substitutional Ru on the W site in amorphous W36Si14N50, mean over sites by r²SCAN (remark: not checked against measurements; a learned potential made the glass; other atoms move most in some hops; the glass settled further at some sites; sites were chosen for an easy hop of the host's atom) => migration barrier into a neighboring W vacancy 1.12 eV
P on W's site in amorphous W2N, mean over sites by r²SCAN (remark: not checked against measurements; a learned potential made the glass; some hops end in hardly any well; only 2 sites gave a value; sites were chosen for an easy hop of the host's atom) => migration barrier into a neighboring W vacancy 1.53 eV
Al on W's site in amorphous WSi2, mean over sites by RPBE on r2SCAN geometries (remark: not checked against measurements; a learned potential made the glass; sites were chosen for an easy hop of the host's atom) => migration barrier into a neighboring W vacancy 0.68 eV
Mg on W's site in amorphous WN, mean over sites by RPBE on r2SCAN geometries (remark: not checked against measurements; a learned potential made the glass; other atoms move most in some hops; some hops end in hardly any well; only 2 sites gave a value; sites were chosen for an easy hop of the host's atom) => migration barrier into a neighboring W vacancy 0.10 eV, activation energy of the vacancy hop relative to that of W itself (difference in barriers minus vacancy binding) -0.79 eV
substitutional Cu on the W site in amorphous WSi2, mean over sites by r²SCAN (remark: not checked against measurements; a learned potential made the glass; sites were chosen for an easy hop of the host's atom) => migration barrier into a neighboring W vacancy 0.73 eV
Cu on W's site in amorphous W2C, mean over sites by r²SCAN (remark: not checked against measurements; a learned potential made the glass; some hops end in hardly any well; sites were chosen for an easy hop of the host's atom) => migration barrier into a neighboring W vacancy 0.27 eV
Al on W's site in amorphous W50Si20N30, mean over sites by PBEsol on r2SCAN geometries (remark: not checked against measurements; a learned potential made the glass; other atoms move most in some hops; sites were chosen for an easy hop of the host's atom) => migration barrier into a neighboring W vacancy 0.73 eV
substitutional Hf on the W site in amorphous W2N, mean over sites by RPBE on r2SCAN geometries (remark: not checked against measurements; a learned potential made the glass; some hops don't start from their lowest state; sites were chosen for an easy hop of the host's atom) => migration barrier into a neighboring W vacancy 0.74 eV
substitutional K on the W site in amorphous WN, mean over sites by PBEsol on r2SCAN geometries (remark: not checked against measurements; a learned potential made the glass; only 1 site gave a value; sites were chosen for an easy hop of the host's atom) => migration barrier into a neighboring W vacancy 0.28 eV, activation energy of the vacancy hop relative to that of W itself (difference in barriers minus vacancy binding) -1.40 eV